optB88-vdW predicts that RuIrCo (Imm2) has a DOS near EF (about ±0.2 eV) of 1.167 states/eV per atom, a mean magnitude of the group velocity on the Fermi surface of 3.693 10⁵ m/s, a spin polarisation near the Fermi level of -14.21 % and a maximum spin magnetic moment on a single atom of 0.679 μB.
PET-OMAD-S (machine-learned potential) predicts that Na6ZnS4 (P63mc) has an average volume per atom of 21.3 Å^3/atom.
PBE predicts that ZnHgTe2 (P3m1) (+1.5% biaxial strain in the (0001) plane, other dimensions held) has a ΔE vs. the undeformed cell of 3.694 meV/atom and a half-trace of the in-plane stress tensor (compression negative) of 1.207 GPa.
PBE gives Zn2SeTe (P-4m2) (+1% biaxial strain in the (100) plane, other dimensions held) a theoretical min. direct gap of 0.913 eV. Experiment gives unstrained ZnSe0.5Te0.5 (alloy, F-43m) a band gap of 2.12 eV.